First-principles data

Q: What does transition-state theory on optB88-vdW//r²SCAN+rVV10 give for the reaction [C6H6N]* + Hf(NMe2)4 → NMe2* + [C6H6N]Hf(NMe2)3 (Hf(NMe2)4 = tetrakis(dimethylamido)hafnium) at a full inhibitor layer of aniline (bound by aniline + OH* → C6H6N* + H2O; 4.6 per nm²) on hydroxylated monoclinic HfO2(-111), with 2.3 terminal OH and 2.3 bridging OH per nm² (1.31 nm² cell, gas at 10 Pa) (remark: not checked against measurements; from a constrained structure, not a true saddle; the final products' energy is unknown; with estimated vibrations)?
A: The common logarithm of the net per-site reaction rate in s⁻¹ at 150 °C, competition from other reactions ignored is -94.2, the common logarithm of the net per-site reaction rate in s⁻¹ at 250 °C, competition from other reactions ignored is -77.9 and the common logarithm of the net per-site reaction rate in s⁻¹ at 350 °C, competition from other reactions ignored is -66.7.